According to HSE06, an O vacancy with added 2 H near the interface of amorphous SiO2 on amorphous InGaZnO4 (model 2) (6.6 Å into the amorphous InGaZnO4 from interface 1) (remark: one site in one model; a nearby site is lower; a lower state of another sort isn't counted; a lower structure may be missing; the passivant doesn't stay bonded at the defect; includes a wider rearrangement of the stack; an unsure charge correction; not checked against measurements) has a total energy gain from adding 2 free H atoms, with the Fermi level at the top of the valence band of amorphous InGaZnO4 of 13.97 eV and an energy required to remove 2 H as free atoms, with E_F at the mid-gap of amorphous InGaZnO4 of 11.35 eV.